Simulation summary

A Se dopant on a N site (SeN) (site 2 of 3) in α-P3N5 (C2/c, no. 15) (1 out of 20) was studied in DFT-r2SCAN, where its net spin moment of the cell equals 1 μB and its largest spin moment on one atom equals 0.095 μB.
Within DFT-PBEsol, a neutral vacant Zn site (VZn) (next to 4 Te) in trigonal Cd4Zn4S5Te3 (P3m1, no. 156) (supercell of 48 atoms) (remark: doubtful: the moment doesn't fit the electron count, so bands are partly filled on this k-mesh) is found to have a net spin moment of the cell of 0.532 μB and a largest spin moment on one atom of 0.045 μB.
Within DFT-r2SCAN, a neutral Sr vacancy (3-fold site) in Sr2Zn2Sb2O (P63/mmc) (42-atom cell) (remark: doubtful: the moment doesn't fit the electron count, so bands are partly filled on this k-mesh) is found to have a net spin moment of the cell of 0.851 μB and a largest spin moment on one atom of 0.048 μB.
A neutral vacant Au site (VAu) in monoclinic Cs3KAu2P2 (Pm, no. 6) (supercell of 32 atoms) was studied in DFT-r2SCAN (remark: doubtful: the moment doesn't fit the electron count, so bands are partly filled on this k-mesh), where its net spin moment of the cell equals 0.813 μB and its largest spin moment on one atom equals 0.149 μB.
Within DFT-PBEsol, a neutral vacant Mg site (VMg) (site 2 of 2) in rhombohedral Mg2Cd4ZnSe7 (R3m, no. 160) (supercell of 42 atoms) (remark: doubtful: the moment doesn't fit the electron count, so bands are partly filled on this k-mesh) is found to have a net spin moment of the cell of 1.127 μB and a largest spin moment on one atom of 0.158 μB.
A Hf dopant on a Bi site (HfBi) in monoclinic SrAgBiSe3 (P21/m, no. 11) (1 out of 4) was studied in r2SCAN+rVV10 (remark: doubtful: the moment doesn't fit the electron count, so bands are partly filled on this k-mesh), where its net spin moment of the cell equals 0.556 μB and its largest spin moment on one atom equals 0.233 μB.
Ir substituting for Zn in kesterite Cu2ZnGeS4 (I-4) (1 in 4) was studied in PBEsol+SOC (remark: doubtful: the moment doesn't fit the electron count, so bands are partly filled on this k-mesh), where its net spin moment of the cell equals 1.406 μB, its largest spin moment on one atom equals 0.578 μB and its largest orbital moment on one atom, in size equals 0.263 μB.
Within DFT-r2SCAN, a Ti dopant on a Sc site (TiSc) in orthorhombic KSc2F7 (Cmmm, no. 65) (x_Ti = 25%) is found to have a net spin moment of the cell of 1 μB and a largest spin moment on one atom of 0.907 μB.
A Te dopant on a Br site (TeBr) (next to 3 Mn) in rhombohedral MnFeBr4 (R-3m, no. 166) (1 out of 16) was studied in r2SCAN+rVV10, where its net spin moment of the cell equals 35.06 μB and its largest spin moment on one atom equals 4.592 μB.
Within DFT-PBEsol, a neutral W vacancy in FrLiWO4 (I-4) (28-atom cell) (remark: doubtful: the cell's symmetry or starting geometry may have kept it from a lower structure) is found to have a net spin moment of the cell of 5.999 μB and a largest spin moment on one atom of 1.218 μB.
A Ga dopant on a Si site (GaSi) in reidite (ZrSiO4) (1 out of 10) was studied in optB88-vdW (remark: doubtful: the moment doesn't fit the electron count, so bands are partly filled on this k-mesh), where its net spin moment of the cell equals 0.879 μB and its largest spin moment on one atom equals 0.066 μB.
Within SCAN+rVV10, a Mn dopant on an Os site (MnOs) in monoclinic OsHCl6 (C2/m, no. 12) (1 out of 4) is found to have a net spin moment of the cell of 0.972 μB and a largest spin moment on one atom of 2.741 μB.
A Co dopant on an Ag site (CoAg) in trigonal AgAlS2 (P3m1, no. 156) (x_Co = 11.1%) was studied in DFT-PBEsol, where its net spin moment of the cell equals 2 μB and its largest spin moment on one atom equals 1.648 μB.
Within EV93, an Al dopant on a vanadium site (Al_V) in monoclinic HfV2O6 (C2/m, no. 12) (1 out of 6) is found to have a net spin moment of the cell of 3.997 μB and a largest spin moment on one atom of 0.976 μB.
Within SCAN+rVV10, a neutral native Ba interstitial (Ba_i) in rhombohedral Ba4PtO6 (R-3c, no. 167) (supercell of 44 atoms) is found to have a net spin moment of the cell of 2 μB and a largest spin moment on one atom of 0.523 μB.
Within TASK, a C dopant on a N site (CN) (4-fold site) in monoclinic NaLi2H3N2 (Pm, no. 6) (1 out of 8) is found to have a net spin moment of the cell of 1 μB and a largest spin moment on one atom of 0.449 μB.
Within DFT-PBEsol, Mo substituting for Ta in KLa2TaO6 (R3) (1 in 4) is found to have a net spin moment of the cell of 1 μB and a largest spin moment on one atom of 0.491 μB.
A neutral Pt antisite on the Co site (PtCo) (site 2 of 2) in tetragonal Co2PtNi2Al5 (P4mm, no. 99) (supercell of 40 atoms) was studied in DFT-PBEsol (remark: doubtful), where its net spin moment of the cell equals 0.673 μB.
Within DFT-r2SCAN, a neutral vacant F site (VF) (5-fold site) in tetragonal CsF2 (I4/mmm, no. 139) (supercell of 30 atoms) is found to have a net spin moment of the cell of 1 μB and a largest spin moment on one atom of 0.529 μB.
Within DFT (LDA), a neutral native As interstitial (As_i) in triclinic InGa3Al2As6 (P1, no. 1) (supercell of 24 atoms) (remark: doubtful) is found to have a net spin moment of the cell of 0.000 μB and a largest spin moment on one atom of 0.000 μB.
Within DFT-r2SCAN, a Bi dopant on a Se site (BiSe) in hexagonal FrScSe2 (P63/mmc, no. 194) (1 out of 16) (remark: doubtful: the moment doesn't fit the electron count, so bands are partly filled on this k-mesh) is found to have a net spin moment of the cell of 0.778 μB and a largest spin moment on one atom of 0.292 μB.
HfNi7Mn8 (Cmmm) (middle pair) was studied in DFT-PBEsol, where its net spin moment of the cell equals 62.15 μB and its largest spin moment on one atom equals 3.355 μB.
An I dopant on a Cl site (ICl) in tetragonal AmOCl (P4/nmm, no. 129) (1 out of 8) was studied in LDA+U, where its net spin moment of the cell equals 48 μB and its largest spin moment on one atom equals 5.349 μB.
Within DD-RSH-CAM, a Ru dopant on a Cd site (RuCd) in cubic CdTe (1 out of 16) is found to have a net spin moment of the cell of 2 μB and a largest spin moment on one atom of 1.649 μB.
A neutral vacant Nb site (VNb) in rhombohedral Rb3NbSe3Te (R3m, no. 160) (supercell of 32 atoms) was studied in DFT-PBEsol, where its net spin moment of the cell equals 1 μB and its largest spin moment on one atom equals 0.223 μB.
Within MS1, a Ca dopant on a Ta site (CaTa) in rhombohedral Ba2LaTaO6 (R-3, no. 148) (1 out of 4) is found to have a net spin moment of the cell of 3 μB and a largest spin moment on one atom of 0.381 μB.
A neutral Cl-on-Br antisite in Cs2OsCl4Br2 (I4/mmm) (36-atom cell) was studied in DFT-HSE06, where its net spin moment of the cell equals 8 μB and its largest spin moment on one atom equals 1.613 μB.
Cr substituting for Li (3-fold site) in Li2O (Pnma) (1 in 32) was studied in DFT-r2SCAN, where its net spin moment of the cell equals 5 μB and its largest spin moment on one atom equals 3.671 μB.
W substituting for Hf in HfO2 (P42/nmc) (6.25% W) was studied in DFT-PBEsol, where its net spin moment of the cell equals 2 μB and its largest spin moment on one atom equals 1.069 μB.
Within DFT-PBEsol, a Ge dopant on a W site (GeW) (site 2 of 2) in monoclinic WO3 (P21/c, no. 14) (1 out of 8) (remark: doubtful: the cell isn't fully relaxed) is found to have a net spin moment of the cell of 1.333 μB and a largest spin moment on one atom of 0.142 μB.
Within DFT-PBEsol, a P dopant on an O site (PO) in a sheet of MoTlOCl4 (1 out of 4) is found to have a net spin moment of the cell of 3 μB and a largest spin moment on one atom of 0.439 μB.
A K dopant on a Sc site (KSc) (site 1 of 2) in rhombohedral Y3ScO6 (R-3, no. 148) (1 out of 4) was studied in DFT-PBEsol, where its net spin moment of the cell equals 2 μB and its largest spin moment on one atom equals 0.192 μB.